| formula | system | functional | result |
|---|---|---|---|
| entrance-channel complex of the gas-phase TaBr5 + HCOOH → Ta(HCOO)Br4 + HBr protolysis | singlet state | ωB97X-D3(BJ) | H-Br bond distance (bond that forms during the reaction) 2.23 Å; MBO(H–Br) for the bond formed during the reaction 0.13 |
| complex formed between MoO2Br2 and C6H5OH in the gas phase before they react to yield MoO2(OC6H5)Br and HBr | singlet; second reactant: a molecular model of a phenolic hydroxyl; surface modeled: an oxidised carbon mask, or a resist | ωB97X-D3(BJ) | H-Br bond distance (bond that forms during the reaction) 2.74 Å; MBO(H–Br) for the bond formed during the reaction 0.00 |
| the transition state of the gas-phase protolysis NbBr5 + N2H4 → Nb(NH2NH)Br4 + HBr | singlet path, step 2 of 2 | ωB97X-D3(BJ) | H-Br bond distance (bond that forms during the reaction) 1.66 Å; MBO(H–Br) for the bond formed during the reaction 0.65 |
| transition state for the gas-phase protolysis reaction MoO2Br2 + CH3OH → MoO2(CH3O)Br + HBr | singlet-state reaction | ωB97X-D3(BJ) | forming H–Br bond length 1.58 Å; Mayer bond order (MBO) of the H–Br bond being formed 0.66 |
| transition state of the gas-phase reaction MoO2Br2 + SiH3NHSiH3 → MoO2(N(SiH3)2)Br + HBr | singlet path; second reactant: a molecular model of an imide bridge; surface modeled: silicon nitride | ωB97X-D3(BJ) | forming H–Br bond length 1.57 Å; Mayer bond order (MBO) of the H–Br bond being formed 0.70 |
| TS for gas-phase protolytic ligand exchange between TiBr4 and HN(CH3)2 forming Ti(N(CH3)2)Br3 with release of HBr | singlet-state reaction | ωB97X-D3(BJ) | forming H–Br bond length 1.62 Å; Mayer bond order (MBO) of the H–Br bond being formed 0.69 |
| the reactant complex of the gas-phase protolysis ScBr3 + HI → ScBr2I + HBr | singlet | ωB97X-D3(BJ) | H-Br bond distance (bond that forms during the reaction) 4.17 Å; MBO(H–Br) for the bond formed during the reaction 0.00 |
| reactant complex of the gas-phase protolysis MoO2Br2 + (CH3)2NNH2 → MoO2(CH3N(CH3)NH)Br + HBr | singlet state | ωB97X-D3(BJ) | H-Br bond distance (bond that forms during the reaction) 2.58 Å; MBO(H–Br) for the bond formed during the reaction 0.04 |